Simulation summary

Compound & Symmetry & System & Method & Remark & Result \\
\hline
(110)-oriented HfTi2AlN surface & Cmcm & 11.9 Å film & SG4 & - & calculated VBM–CBM gap 0.00 eV \\
(11-20)-oriented MgZn4S3Te2 surface & R3m & 8.0 Å film & HSE03 & - & ionisation energy 6.03 eV \\
Zr8CuNiGa2 & P422 & - & HSE06 & - & calculated VBM–CBM gap 0.00 eV \\
Nb2WMoSe8 & P3m1 & Bi atom occupying a Nb lattice site (site 1 of 2), 1 in 8 & optB88-vdW & - & density of electronic states g(E) within roughly 0.4 eV on either side of the Fermi level 0.341 states/eV per atom \\
FePdNi6 & P-6m2 & neutral vacancy on the Ni sublattice (site 1 of 2), 24-atom cell & r²SCAN & doubtful & total magnetic moment per cell 22.51 Bohr magnetons \\
ordered In0.25Al0.75P & Pc & neutral vacancy on the P sublattice (site 3 of 4), 32-atom cell & r²SCAN & - & total magnetic moment per cell 1 Bohr magnetons; maximum local spin moment 0.086 Bohr magnetons \\
PdAl & P213 & Cu substituting for Pd, 1 in 16 & r²SCAN+rVV10 & doubtful & substitutional energy 1.16 eV \\
ordered Ge0.4375Si0.5625 & Cm & - & MS-PBEl & - & calculated largest spacing between adjacent energy levels near the Fermi level 0.818 eV; calculated energy gap between occupied and unoccupied states 0.818 eV \\
(101)-oriented RuNi4Al5 surface & P4/m & 10.7 Å film & SCAN+rVV10 & - & density of electronic states g(E) within roughly 0.2 eV on either side of the Fermi level 0.507 states/eV per atom \\
B2 PdCu & - & - & r²SCAN+SOC & - & density of electronic states g(E) within roughly 0.4 eV on either side of the Fermi level 0.967 states/eV per atom \\
(0001)-oriented Pd3Ag surface & P63/mmc & 6.9 Å film & r²SCAN & - & E_surf 1.32 J/m2 \\
CaCu2Al2 & P4/nmm & - & AM05 & - & enthalpy of formation -0.20 eV atom⁻¹ \\
Ba2Ga3Al4Ge & P-4m2 & neutral Ga interstitial, 40-atom cell & optB88-vdW & - & density of electronic states g(E) within roughly 0.4 eV on either side of the Fermi level 0.298 states/eV per atom \\
NaF3 & R-3m & - & SevenNet-l3i5 (machine-learned potential) & - & enthalpy of formation -1.41 eV atom⁻¹ \\
(11-20)-oriented ordered LaIn0.25Ga0.75 surface & R-3m & 5.3 Å film & r²SCAN & - & average nearest-neighbor distance 3.221 Å; shortest nearest-neighbor distance 3.181 Å \\
(110)-oriented Ba4Mg5La surface & P4/mmm & 5.9 Å film & r²SCAN & - & average nearest-neighbor distance 3.438 Å; height difference between the highest and lowest nuclei in the film 3.568 Å; shortest nearest-neighbor distance 3.188 Å \\
VPt8 & I4/mmm & - & PBEsol & - & cell length a 8.279 Å; unit-cell edge length c 3.864 Å \\
PdAu2Zn6 & C2/m & - & PET-OMAD-S (machine-learned potential) & - & enthalpy of formation -0.29 eV atom⁻¹ \\
(110)-oriented Rh3PtAl4 surface & P4/mmm & 8.3 Å film & r²SCAN & - & density of electronic states g(E) within roughly 0.2 eV on either side of the Fermi level 0.392 states/eV per atom \\
YSc2In3N6 & Cm & O atom occupying a N lattice site (next to 3 In, 1 Sc and 2 Y), 16.7% O & r²SCAN & - & cell length a 17.13 Å; unit cell dimension b 3.311 Å; unit-cell edge length c 5.785 Å; average of the 6 shortest interatomic distances from the doping site 2.423 Å; relative change in volume per atom 2.044 % \\
Cr2MoAu12 & I4/m & - & PET-OMat-S (machine-learned potential) & - & enthalpy of formation 0.07 eV atom⁻¹ \\
(11-20)-oriented LaTlSeTe surface & R3m & 11.2 Å film & HSE12s+SOC & - & calculated VBM–CBM gap 1.46 eV \\
Ta4W3Mo4 & C2/m & (110) surface, 13.3 Å film & PBEsol & - & E_surf 3.31 J/m2 \\
K2Na3AuO4 & C2/m & Rb atom occupying a K lattice site, 1 in 6 & HSE06 & - & calculated largest spacing between adjacent energy levels near the Fermi level 3.214 eV; calculated energy gap between occupied and unoccupied states 3.214 eV \\
β-Ti3Au & - & Mn atom occupying a Ti lattice site, 1 in 24 & SOGGA & - & density of electronic states g(E) within roughly 0.4 eV on either side of the Fermi level 1.062 states/eV per atom; spin polarization near the Fermi level 1.24 %; total magnetic moment per cell 0.822 Bohr magnetons; maximum local spin moment 2.357 Bohr magnetons \\
GeSeTe & Pmm2 & - & LDA & - & lowest optical phonon frequency at Γ (imaginary shown as negative) 24.31 cm-1 \\
TaNb2MoGe8 & Pm & - & r²SCAN & - & cell length a 6.465 Å; unit cell dimension b 3.477 Å; unit-cell edge length c 8.878 Å \\
Cd6STe5 & P3m1 & As atom occupying a Te lattice site (site 1 of 5), 1 in 15 & HSE06 & - & calculated energy gap between occupied and unoccupied states 0.000 eV \\
(100)-oriented NaFe2Sb2 surface & I4/mmm & 3.5 Å film & LDA & - & vacuum work function 4.35 eV \\
VMo2TaS8 & P3m1 & neutral vacancy on the S sublattice (site 6 of 8), 36-atom cell & r²SCAN+D3(BJ) & doubtful & spin polarization near the Fermi level -29.44 %; total magnetic moment per cell 5.067 Bohr magnetons \\
(10-10)-oriented MgYNi2Ga2 surface & P-3m1 & 10.8 Å film & PBEsol & - & E_surf 1.87 J/m2 \\
ordered Nb3Al0.5Ga0.5 & Pm-3 & - & LDA & - & density of electronic states g(E) within roughly 0.4 eV on either side of the Fermi level 1.289 states/eV per atom \\